Simulation summary

CsCl-type rubidium chloride by r2SCAN+rVV10 -> crystallographic density D_x 3.42 g/cm^3, energy relative to competing phases -357 meV/atom, cohesive energy per atom 3.35 eV atom⁻¹ [measured: RbCl (Fm-3m): cohesive energy = 152.4 kcal/mol; RbCl (rock salt, Fm-3m): density = 2.797 g/cm³ (300 K, X-ray density)]
NiFeGaO4 (Imma, No. 74) by r2SCAN+U -> crystallographic density D_x 5.73 g/cm^3, energy relative to competing phases 18 meV/atom
CuGa2Si2 (Cmcm, No. 63) by r2SCAN meta-GGA -> crystallographic density D_x 4.83 g/cm^3, energy relative to competing phases 39 meV/atom, cohesive energy per atom 3.80 eV atom⁻¹, DOS at the Fermi level 0.20 per eV per atom
FeAlO3 (R3c, No. 161) by r2SCAN+U -> crystallographic density D_x 4.68 g/cm^3, energy relative to competing phases 28 meV/atom
ScZnPS (P3m1) by r2SCAN meta-GGA -> crystallographic density D_x 3.72 g/cm^3, energy relative to competing phases 25 meV/atom, cohesive energy per atom 4.27 eV atom⁻¹
Co3Rh4Be3 (P4/mmm, No. 123) by DFT (PBEsol) -> crystallographic density D_x 9.43 g/cm^3, energy relative to competing phases 49 meV/atom, DOS at the Fermi level 0.79 per eV per atom
BeSiO3 (C2/m) by r2SCAN meta-GGA -> crystallographic density D_x 3.70 g/cm^3, energy relative to competing phases 155 meV/atom, cohesive energy per atom 6.26 eV atom⁻¹
Co2Te3 (C2/m, No. 12) by r2SCAN+rVV10 -> crystallographic density D_x 8.09 g/cm^3, energy relative to competing phases 42 meV/atom, cohesive energy per atom 3.63 eV atom⁻¹, DOS at the Fermi level 0.38 per eV per atom
Li5Fe4CoAs5 (P4/n, No. 85) by r2SCAN meta-GGA -> crystallographic density D_x 4.93 g/cm^3, energy relative to competing phases 13 meV/atom, cohesive energy per atom 3.53 eV atom⁻¹
Mn2NF (Pna21) by r2SCAN meta-GGA -> crystallographic density D_x 4.32 g/cm^3, energy relative to competing phases 226 meV/atom, cohesive energy per atom 4.26 eV atom⁻¹
MgMoF8 (P-3) by r2SCAN+rVV10 -> crystallographic density D_x 3.51 g/cm^3, energy relative to competing phases 29 meV/atom, cohesive energy per atom 4.52 eV atom⁻¹
Ni2Al3 (I4/mmm, No. 139) by r2SCAN meta-GGA -> crystallographic density D_x 5.30 g/cm^3, energy relative to competing phases 114 meV/atom, cohesive energy per atom 4.54 eV atom⁻¹, DOS at the Fermi level 0.24 per eV per atom [measured: Ni2Al3 (P-3m1): density = 4.9 g/cm³]
Lu12Mo4Fe18CoAl (P-3m1, No. 164) by r2SCAN meta-GGA -> crystallographic density D_x 10.06 g/cm^3, energy relative to competing phases 37 meV/atom, cohesive energy per atom 4.69 eV atom⁻¹, DOS at the Fermi level 0.72 per eV per atom
NiAuB (P-3m1, No. 164) by r2SCAN meta-GGA -> crystallographic density D_x 12.41 g/cm^3, energy relative to competing phases 378 meV/atom, cohesive energy per atom 4.54 eV atom⁻¹, DOS at the Fermi level 0.25 per eV per atom
GaNbO3 (P21/c) by r2SCAN meta-GGA -> crystallographic density D_x 5.71 g/cm^3, energy relative to competing phases 111 meV/atom, cohesive energy per atom 5.83 eV atom⁻¹
FeInO3 (P6_3mc, No. 186) by r2SCAN+U -> crystallographic density D_x 6.14 g/cm^3, energy relative to competing phases 31 meV/atom